## KAuS$_3$ in C2/c
r²SCAN+D3(BJ)-ATM results
energy of formation: -0.59 eV/atom

## Pt$_2$Ga$_2$Al (0001) in P$\bar{3}$m1, 10.3 Å film
HSE06 results
theoretical band gap: 0.00 eV

## MoIr$_2$Co in Amm2, point defect V$_{Ir}^{0}$ (site 2 of 3), 32-atom cell, from the pure elements
HSE06 results
remark: doubtful: it includes the strain energy of another functional's geometry
defect formation energy: 3.18 eV

## La3Cu3Sb4 in I-43d
r2SCAN results
theoretical widest gap near the Fermi level: 0.415 eV
theoretical gap between filled and empty levels: 0.415 eV

## Ta$_2$Mn (001) in I4/mmm, 9.7 Å film
MS-B86bl results
remark: doubtful: it includes the strain energy of another functional's geometry
surface energy: 3.20 J/m2

## Cs4O5At in I4, neutral O vacancy (site 2 of 2), 30-atom cell
r2SCAN results
remark: doubtful: the average over energy may be far from the value at the Fermi level itself, and can even change the other way
density of states within about 0.4 eV of the Fermi level: 0.194 states/eV per atom

## BaLaFeO4 in I4mm, neutral La vacancy, 35-atom cell
PBEsol+DMFT results
largest lasting moment of a d shell in the paramagnet: 4.319 μB
largest instantaneous moment of a d shell: 4.399 μB

## MnAl$_2$ in Fddd, point defect V$_{Mn}^{0}$, 24-atom cell
PBEsol+DMFT results
largest lasting moment of a d shell in the paramagnet: 1.727 μB
largest instantaneous moment of a d shell: 2.532 μB

## Zr$_5$AlPb$_2$ (101) in I4/mcm, 9.9 Å film
r²SCAN+rVV10 results
work function: 3.68 eV

## CaTl$_2$I$_4$ (100) in C2/m, 13.0 Å film
SevenNet-l3i5 (machine-learned potential) results
remark: doubtful: the cells may differ in a second way, such as a distortion that only some of them made, so their differences needn't come from the stated change
surface energy: 0.03 J/m2

## α-PbO$_2$ (010) in Pbcn, 8.9 Å film
r2SCAN results
ionization energy: 7.61 eV

## Ag$_2$CuAl$_2$ in Imm2
PBEsol results
bulk modulus: 115 GPa

## CoPt$_2$ in I4/mmm, point defect Pd$_{Pt}$, 1 in 18
PBEsol results
substitution energy: 0.09 eV

## Ba$_2$ZnAl (11$\bar{2}$0) in R3m, 4.5 Å film
r2SCAN results
remark: doubtful
density of states within about 0.2 eV of the Fermi level: 1.102 states/eV per atom

## V$_2$MoMn in Pmma
PBEsol results
energy of formation: -0.18 eV/atom

## Be$_2$CdZn$_2$Se$_5$ in R3m, point defect V$_{Cd}^{0}$, 40-atom cell, from the pure elements
PBEsol results
remark: doubtful
defect formation energy: 2.05 eV

## V$_4$W$_3$Cr in P4/mmm, point defect Cr$_{V}^{0}$ (8-fold site), 32-atom cell
MS-PBEl results
density of states within about 0.4 eV of the Fermi level: 0.869 states/eV per atom

## BaAgAlGe$_2$ in I$\bar{4}$m2, point defect Ge$_{Al}^{0}$, 25-atom cell
r2SCAN results
mean outward shift of the defect site's first shell of neighbours: 0.120 Å
largest shift of a host atom: 0.160 Å

## Mn$_3$Sn, thin (10$\bar{1}$0)-oriented layer, about 9 Å thick, with Ge for the outermost Sn
PBEsol results
remark: doubtful
work function: 4.61 eV

## Mg$_8$Ga$_2$SnPb in I4/mmm
MS-PBEl results
theoretical band gap: 0.00 eV

## Mo$_2$RuNi (100) in I4/mmm, 5.7 Å film
HSE06 results
density of states within about 0.2 eV of the Fermi level: 0.700 states/eV per atom

## Ca3Cu8Ga3 in P-1
HSE06 results
density of states within about 0.4 eV of the Fermi level: 0.333 states/eV per atom

## Na$_2$BiInSe$_4$ in P2/m, point defect V$_{Na}^{0}$ (site 2 of 2), 32-atom cell, from the pure elements
r2SCAN results
defect formation energy: 3.03 eV

## Zn$_5$S$_3$Se$_2$ in Imm2
MACE-MPA-0 (machine-learned potential) results
volume: 21.6 Å³/atom

## PtTeSe$_4$ in P$\bar{1}$
HSE06+D3(BJ) results
theoretical band gap: 0.00 eV

## Cd2YAg in Imm2
PBEsol results
elastic Debye temperature: 214.9 K

## NbW$_3$Se$_5$Te$_3$ in P3m1, point defect V$_{Se}^{0}$ (site 1 of 5), 36-atom cell
r²SCAN+rVV10 results
mean outward shift of the defect site's first shell of neighbours: -0.124 Å
largest shift of a host atom: 0.140 Å

## V$_3$Mo (110) in Fm$\bar{3}$m, 4.2 Å film
PBEsol results
work function: 4.71 eV

## geikielite (MgTiO3) in R-3
HISS results
theoretical smallest direct gap: 6.205 eV
experiment: band gap = 3.7 eV (298 K)

## NbW2S3Te2Se in Cm
r²SCAN+D3(BJ) results
density of states within about 0.4 eV of the Fermi level: 0.329 states/eV per atom
energy of mixing from NbW2S3Te3 and NbW2S3Se3 in the Cm structure: 5.414 meV/atom

## MgSc$_3$Ni$_2$ (110) in P4/mmm, 8.9 Å film
r²SCAN+rVV10 results
density of states within about 0.2 eV of the Fermi level: 0.708 states/eV per atom

## stannite Cu$_2$HgGeTe$_4$ (100) in I$\bar{4}$2m, 9.2 Å film
HSEsol+SOC results
theoretical smallest direct gap: 0.451 eV